First-principles data

Task: estimate the r²SCAN+rVV10 result for amorphous Te0.69Sb0.31 (remark: a learned potential made the glass).
Answer: specific heat capacity in the harmonic approximation at 100 K 0.170 J/(g K), specific heat capacity in the harmonic approximation at 150 K 0.184 J/(g K), specific heat capacity in the harmonic approximation at 200 K 0.190 J/(g K), specific heat capacity in the harmonic approximation at 250 K 0.193 J/(g K), specific heat capacity in the harmonic approximation at 300 K 0.194 J/(g K) and specific heat capacity in the harmonic approximation at 400 K 0.196 J/(g K)

Task: estimate the r²SCAN+rVV10 result for amorphous La0.5Ti0.5O1.75 (remark: a learned potential made the glass).
Answer: specific heat capacity in the harmonic approximation at 500 K 0.510 J/(g K) and specific heat capacity in the harmonic approximation at 600 K 0.525 J/(g K)

Q: What does r²SCAN+rVV10 give for amorphous O-P (28.6 at.% P, balance O) (remark: a learned potential made the glass)?
A: The specific heat capacity in the harmonic approximation at 100 K is 0.288 J/(g K), the specific heat capacity in the harmonic approximation at 150 K is 0.433 J/(g K), the specific heat capacity in the harmonic approximation at 200 K is 0.554 J/(g K), the specific heat capacity in the harmonic approximation at 250 K is 0.654 J/(g K), the specific heat capacity in the harmonic approximation at 300 K is 0.738 J/(g K) and the specific heat capacity in the harmonic approximation at 400 K is 0.866 J/(g K).

Task: estimate the r²SCAN+rVV10 result for amorphous Zn45In34Sn21 oxide (remark: a learned potential made the glass).
Answer: specific heat capacity in the harmonic approximation at 100 K 0.186 J/(g K), specific heat capacity in the harmonic approximation at 150 K 0.268 J/(g K), specific heat capacity in the harmonic approximation at 200 K 0.330 J/(g K), specific heat capacity in the harmonic approximation at 250 K 0.375 J/(g K), specific heat capacity in the harmonic approximation at 300 K 0.407 J/(g K) and specific heat capacity in the harmonic approximation at 400 K 0.447 J/(g K)

Task: estimate the r²SCAN+rVV10 result for amorphous Si-S (50 at.% S, balance Si) (remark: a learned potential made the glass).
Answer: specific heat capacity in the harmonic approximation at 500 K 0.767 J/(g K) and specific heat capacity in the harmonic approximation at 600 K 0.785 J/(g K)

Q: What does r²SCAN+rVV10 give for amorphous Al0.47Si0.35Ba0.18O1.59 (remark: a learned potential made the glass)?
A: The specific heat capacity in the harmonic approximation at 100 K is 0.228 J/(g K), the specific heat capacity in the harmonic approximation at 150 K is 0.341 J/(g K), the specific heat capacity in the harmonic approximation at 200 K is 0.436 J/(g K), the specific heat capacity in the harmonic approximation at 250 K is 0.514 J/(g K), the specific heat capacity in the harmonic approximation at 300 K is 0.578 J/(g K) and the specific heat capacity in the harmonic approximation at 400 K is 0.671 J/(g K).

Task: estimate the r²SCAN+rVV10 result for amorphous Ge0.46Te0.3Sb0.19As0.05 (remark: a learned potential made the glass).
Answer: specific heat capacity in the harmonic approximation at 100 K 0.189 J/(g K), specific heat capacity in the harmonic approximation at 150 K 0.219 J/(g K), specific heat capacity in the harmonic approximation at 200 K 0.232 J/(g K), specific heat capacity in the harmonic approximation at 250 K 0.239 J/(g K), specific heat capacity in the harmonic approximation at 300 K 0.243 J/(g K) and specific heat capacity in the harmonic approximation at 400 K 0.247 J/(g K)

Q: What does r²SCAN+rVV10 give for amorphous silicon-boron-hydrogen (9 at.% Si, 58 at.% B and 33 at.% H, density 1.526 g/cm³) (remark: a learned potential made the glass)?
A: The specific heat capacity in the harmonic approximation at 100 K is 0.251 J/(g K), the specific heat capacity in the harmonic approximation at 150 K is 0.466 J/(g K), the specific heat capacity in the harmonic approximation at 200 K is 0.715 J/(g K), the specific heat capacity in the harmonic approximation at 250 K is 0.967 J/(g K), the specific heat capacity in the harmonic approximation at 300 K is 1.20 J/(g K) and the specific heat capacity in the harmonic approximation at 400 K is 1.56 J/(g K).

Task: estimate the r²SCAN+rVV10 result for amorphous C4H (density 2.796 g/cm³) (remark: a learned potential made the glass; the glass is under strong stress).
Answer: specific heat capacity in the harmonic approximation at 100 K 0.0679 J/(g K), specific heat capacity in the harmonic approximation at 150 K 0.185 J/(g K), specific heat capacity in the harmonic approximation at 200 K 0.341 J/(g K), specific heat capacity in the harmonic approximation at 250 K 0.518 J/(g K), specific heat capacity in the harmonic approximation at 300 K 0.700 J/(g K) and specific heat capacity in the harmonic approximation at 400 K 1.04 J/(g K)

Q: What does r²SCAN+rVV10 give for amorphous Si91Ba9 oxide (remark: a learned potential made the glass)?
A: The specific heat capacity in the harmonic approximation at 100 K is 0.244 J/(g K), the specific heat capacity in the harmonic approximation at 150 K is 0.371 J/(g K), the specific heat capacity in the harmonic approximation at 200 K is 0.478 J/(g K), the specific heat capacity in the harmonic approximation at 250 K is 0.568 J/(g K), the specific heat capacity in the harmonic approximation at 300 K is 0.644 J/(g K) and the specific heat capacity in the harmonic approximation at 400 K is 0.760 J/(g K).

Q: What does r²SCAN+rVV10 give for amorphous Ta0.55Hf0.27Zr0.1Nb0.08O2.31 (remark: a learned potential made the glass)?
A: The specific heat capacity in the harmonic approximation at 500 K is 0.362 J/(g K) and the specific heat capacity in the harmonic approximation at 600 K is 0.375 J/(g K).

Task: estimate the r²SCAN+rVV10 result for amorphous In0.57Mg0.3Al0.13O1.35 (remark: a learned potential made the glass).
Answer: specific heat capacity in the harmonic approximation at 100 K 0.183 J/(g K), specific heat capacity in the harmonic approximation at 150 K 0.281 J/(g K), specific heat capacity in the harmonic approximation at 200 K 0.358 J/(g K), specific heat capacity in the harmonic approximation at 250 K 0.415 J/(g K), specific heat capacity in the harmonic approximation at 300 K 0.456 J/(g K) and specific heat capacity in the harmonic approximation at 400 K 0.508 J/(g K)

Task: estimate the r²SCAN+rVV10 result for amorphous Si51Li33B16 oxide (remark: a learned potential made the glass).
Answer: specific heat capacity in the harmonic approximation at 500 K 1.16 J/(g K) and specific heat capacity in the harmonic approximation at 600 K 1.23 J/(g K)

Q: What does r²SCAN+rVV10 give for amorphous Hf0.63Ti0.19Al0.18O1.91 (remark: a learned potential made the glass)?
A: The specific heat capacity in the harmonic approximation at 100 K is 0.131 J/(g K), the specific heat capacity in the harmonic approximation at 150 K is 0.202 J/(g K), the specific heat capacity in the harmonic approximation at 200 K is 0.261 J/(g K), the specific heat capacity in the harmonic approximation at 250 K is 0.305 J/(g K), the specific heat capacity in the harmonic approximation at 300 K is 0.338 J/(g K) and the specific heat capacity in the harmonic approximation at 400 K is 0.382 J/(g K).

Q: What does r²SCAN+rVV10 give for amorphous Se0.39Ge0.32Te0.29 (remark: a learned potential made the glass)?
A: The specific heat capacity in the harmonic approximation at 100 K is 0.197 J/(g K), the specific heat capacity in the harmonic approximation at 150 K is 0.231 J/(g K), the specific heat capacity in the harmonic approximation at 200 K is 0.247 J/(g K), the specific heat capacity in the harmonic approximation at 250 K is 0.256 J/(g K), the specific heat capacity in the harmonic approximation at 300 K is 0.261 J/(g K) and the specific heat capacity in the harmonic approximation at 400 K is 0.267 J/(g K).

Q: What does r²SCAN+rVV10 give for amorphous boron aluminum oxynitride (Al/(B+Al) = 0.3, N/(N+O) = 0.32) (remark: a learned potential made the glass)?
A: The specific heat capacity in the harmonic approximation at 500 K is 1.17 J/(g K) and the specific heat capacity in the harmonic approximation at 600 K is 1.27 J/(g K).

Q: What does r²SCAN+rVV10 give for amorphous Al0.92Si0.08O1.54 (remark: a learned potential made the glass)?
A: The specific heat capacity in the harmonic approximation at 500 K is 1.01 J/(g K) and the specific heat capacity in the harmonic approximation at 600 K is 1.07 J/(g K).

Task: estimate the r²SCAN+rVV10 result for amorphous Si63Ca14Zn12Zr11 oxide (remark: a learned potential made the glass).
Answer: specific heat capacity in the harmonic approximation at 100 K 0.256 J/(g K), specific heat capacity in the harmonic approximation at 150 K 0.387 J/(g K), specific heat capacity in the harmonic approximation at 200 K 0.492 J/(g K), specific heat capacity in the harmonic approximation at 250 K 0.577 J/(g K), specific heat capacity in the harmonic approximation at 300 K 0.646 J/(g K) and specific heat capacity in the harmonic approximation at 400 K 0.747 J/(g K)

Q: What does r²SCAN+rVV10 give for amorphous Sr0.37Al0.33Si0.3O1.47 (remark: a learned potential made the glass)?
A: The specific heat capacity in the harmonic approximation at 500 K is 0.709 J/(g K) and the specific heat capacity in the harmonic approximation at 600 K is 0.742 J/(g K).

Q: What does r²SCAN+rVV10 give for amorphous Si0.54Mg0.26Ti0.2O1.74 (remark: a learned potential made the glass)?
A: The specific heat capacity in the harmonic approximation at 500 K is 0.953 J/(g K) and the specific heat capacity in the harmonic approximation at 600 K is 1.01 J/(g K).

Q: What does r²SCAN+rVV10 give for amorphous Sb25Ag5Se50Te20 (remark: a learned potential made the glass)?
A: The specific heat capacity in the harmonic approximation at 100 K is 0.196 J/(g K), the specific heat capacity in the harmonic approximation at 150 K is 0.221 J/(g K), the specific heat capacity in the harmonic approximation at 200 K is 0.232 J/(g K), the specific heat capacity in the harmonic approximation at 250 K is 0.237 J/(g K), the specific heat capacity in the harmonic approximation at 300 K is 0.240 J/(g K) and the specific heat capacity in the harmonic approximation at 400 K is 0.243 J/(g K).

Q: What does r²SCAN+rVV10 give for amorphous InZnOx (In:Zn = 92:8) (remark: a learned potential made the glass)?
A: The specific heat capacity in the harmonic approximation at 500 K is 0.419 J/(g K) and the specific heat capacity in the harmonic approximation at 600 K is 0.430 J/(g K).

Q: What does r²SCAN+rVV10 give for amorphous Ta0.7La0.3O2.2 (remark: a learned potential made the glass)?
A: The specific heat capacity in the harmonic approximation at 500 K is 0.349 J/(g K) and the specific heat capacity in the harmonic approximation at 600 K is 0.361 J/(g K).

Q: What does r²SCAN+rVV10 give for amorphous silicon-hydrogen (74 at.% Si and 26 at.% H, density 2.096 g/cm³) (remark: a learned potential made the glass)?
A: The specific heat capacity in the harmonic approximation at 500 K is 0.973 J/(g K) and the specific heat capacity in the harmonic approximation at 600 K is 1.01 J/(g K).